Task: estimate the rev-vdW-DF2 result for ZrSe2O6 (P-3m1, trigonal) (biaxially strained by +3% in the (0001) plane, cell otherwise fixed).
Answer: theoretical lowest direct band-gap energy E_dir 3.747 eV